Computed values

Within WC, Ca6Al2C (C2/m, #12) (in the unit cell of Ca6Al2O) is found to have a density of states within about 0.2 eV of the Fermi level of 1.074 states/eV per atom.
Within r2SCAN+SOC, La2CoNiO6 (R-3, #148) (remark: doubtful: the run may have ended in a false, metastable or unconverged electronic or spin state) is found to have a density of states within about 0.4 eV of the Fermi level of 0.481 states/eV per atom, a largest spin moment on one atom of 1.464 μB, a largest orbital moment on one atom, in size of 0.164 μB and an energy of mixing from LaNiO3 and LaCoO3 in the R-3c structure of 9.604 meV/atom.